According to TASK, CsPS2 (R-3m) has a CBM effective mass of 0.26 m_e.
According to rev-vdW-DF2, La2Pd2GeAs (P-6m2) has a cell volume per atom of 23.0 Å³ per atom.